Calculations on the (103) surface of AgMn4AsTe3 in Pmm2 with r2SCAN+rVV10 (remark: may be polar) yield a surface energy of 0.48 J/m2. With r2SCAN, we obtain for the (110) surface plane of K₆PbMgSc₄S₁₂ in P2/m, no. 10 a surface energy of 0.37 J/m2. With r2SCAN, we obtain for the (01-12) surface plane of MgScHfTiO₆ in R3, no. 146 (remark: may be polar) a surface energy of 1.44 J/m2. Calculations on the (110) surface plane of Pd₂CuHg in P4/mmm, no. 123 with r2SCAN yield a surface energy of 1.19 J/m2. With r2SCAN+D4, we obtain for the (10-14) surface plane of AgSbSe₂ (silver antimony selenide) in R-3m, no. 166 a surface energy of 0.36 J/m2. With r2SCAN, we obtain for the (112) surface plane of Zr₂TaTc₂C₃ in I4/mmm, no. 139 a surface energy of 2.25 J/m2. With r2SCAN, we obtain for the (107) surface plane of Mn₂Pd₂Al in I4/mmm, no. 139 a surface energy of 1.72 J/m2. Calculations on the (110) surface plane of Co₇Pt in Fm-3m, no. 225 with r2SCAN yield a surface energy of 2.39 J/m2. With PBEsol, we obtain for the (20-21) surface plane of HfNbMn₄ in P6₃mc, no. 186 a surface energy of 3.13 J/m2. With r2SCAN+U, we obtain for the (001) surface plane of Sr₃LaMo₃O₁₂ in P-1, no. 2 a surface energy of 0.58 J/m2. Calculations on the (21-34) surface of Ba6SrBr14 in R-3 with r2SCAN yield a surface energy of 0.27 J/m2. Calculations on the (121) surface plane of MnFe₂P₃ in Pnma, no. 62 with r2SCAN yield a surface energy of 1.70 J/m2. With r2SCAN, we obtain for the (110) surface plane of NbAs (niobium arsenide) in I4₁md, no. 109 a surface energy of 1.98 J/m2. With r2SCAN, we obtain for the (10-11) surface plane of dhcp iron monohydride in P6₃/mmc, no. 194 a surface energy of 1.35 J/m2. Calculations on the (10-10) surface plane of ordered Mg₀.₇₅Zn₀.₂₅O in P-6m2, no. 187 with r2SCAN yield a surface energy of 1.21 J/m2. With r2SCAN+rVV10, we obtain for the (0001) surface plane of BiGeTe₃ in P-31m, no. 162 a surface energy of 0.14 J/m2. Calculations on the (11-20) surface plane of Fe₃Rh₄ in R-3, no. 148 with r2SCAN yield a surface energy of 2.30 J/m2. With r2SCAN, we obtain for the (100) surface of CsRb2As in Fm-3m (remark: may be polar) a surface energy of 0.42 J/m2. Calculations on the (112) surface plane of Ba₂MgTeS₂ in Pnma, no. 62 with r2SCAN yield a surface energy of 0.52 J/m2. Calculations on the (01-11) surface of Sc2Au4ZnAl in P-3m1 with r2SCAN yield a surface energy of 1.48 J/m2. Calculations on the (11-20) surface of V3Mn3RuGa in R-3m with r2SCAN yield a surface energy of 2.02 J/m2. Calculations on the (001) surface plane of Li₃Ni₂As₂Cl in I4/mmm, no. 139 (no spin) with r2SCAN yield a surface energy of 0.27 J/m2. Calculations on the (101) surface plane of As₂Se₃ (arsenic selenide) in Pnma, no. 62 with r2SCAN+D4 yield a surface energy of 0.20 J/m2. Calculations on the (10-10) surface plane of Zn₁₁Sn₃Ge₄Sb₂Te₁₀ in P3m1, no. 156 with r2SCAN+rVV10 yield a surface energy of 0.75 J/m2.